[HSE06] O vacancy with added F near the interface of Hf0.5Zr0.5O2/SiO2 on Si(001), 0.1 Å into the amorphous SiO2 from interface 2, the first interface of SiO2 with Hf0.5Zr0.5O2 (remark: one site in one model; not checked against measurements): fluorine binding energy relative to the interstitial 1.5 Å inside amorphous SiO2, with the Fermi level at the silicon valence band maximum (positive if bound) = 0.94 eV, F binding energy (positive if bound) relative to interstitial F 1.5 Å into amorphous SiO2, Fermi level at mid-gap of Si = 0.94 eV, EB for F relative to F_i 1.5 Å into a-SiO2 (EF at Si CBM, EB > 0 bound) = 0.69 eV